Simulation summary

With GGA-PBE, we obtain for Ge5Si6C5 in Cm (at 12 GPa) a mean density of states in a window of roughly ±0.4 eV centred on E_F of 0.201 states/eV per atom.
With r²SCAN, we obtain for WPt2Si3 in Pmc21 a mean density of states in a window of roughly ±0.4 eV centred on E_F of 0.193 states/eV per atom.
Calculations on CoNi4Si10 in R-3m (+0.75% uniaxial strain along [0001]) with GGA-PBE yield a mean density of states in a window of roughly ±0.4 eV centred on E_F of 0.241 states/eV per atom, an energy relative to the unstrained structure of 0.489 meV per atom and a longitudinal stress in uniaxial tension (+) or compression (−) of 1.652 GPa.
Calculations on Ge3Si3C2 in Pmm2 (+3.6% isotropic strain within the (001) plane) with AM05 yield a mean density of states in a window of roughly ±0.4 eV centred on E_F of 0.121 states/eV per atom.
With r²SCAN, we obtain for Co7Ti4Ge3Si3 in R3m (-1% isotropic strain within the (0001) plane) (remark: doubtful: the average over energy may be far from the value at the Fermi level itself, and can even change the other way) a mean density of states in a window of roughly ±0.4 eV centred on E_F of 0.710 states/eV per atom.
Calculations on WMoAl10 in P312 (-2% biaxial strain in the (0001) plane) with GGA-PBE yield a mean density of states in a window of roughly ±0.4 eV centred on E_F of 0.189 states/eV per atom.
With GGA-PBEsol, we obtain for ZnMn2S3 in C2/c (remark: not the ground state) a mean density of states in a window of roughly ±0.4 eV centred on E_F of 0.505 states/eV per atom, a degree of spin polarisation around E_F of -20.91 %, a maximum local spin moment of 3.848 μB and an energy relative to the Immm ordering of -0.598 meV per atom.
Calculations on RuTaCN in P3m1 with r²SCAN yield a mean density of states in a window of roughly ±0.4 eV centred on E_F of 0.508 states/eV per atom.
With GGA-PBEsol, we obtain for NiPdSi2 in P21/m a mean density of states in a window of roughly ±0.4 eV centred on E_F of 0.284 states/eV per atom.
With GGA-PBE, we obtain for GeBi2Ga2Te7 in P-3m1 a mean density of states in a window of roughly ±0.4 eV centred on E_F of 0.349 states/eV per atom.
With GGA-PBEsol, we obtain for Co7Mo3Nb2W in R3m (-0.75% isotropic strain within the (11-20) plane) a mean density of states in a window of roughly ±0.4 eV centred on E_F of 1.160 states/eV per atom, a degree of spin polarisation around E_F of -5.70 %, a maximum local spin moment of 0.954 μB, an energy relative to the unstrained structure of 2.403 meV per atom and an average of the two in-plane principal stresses (tension taken as positive) of -4.154 GPa.
With GGA-PBE, we obtain for Si6C5Ge in P3m1 (under an applied pressure of 4.5 GPa) a mean density of states in a window of roughly ±0.4 eV centred on E_F of 0.138 states/eV per atom.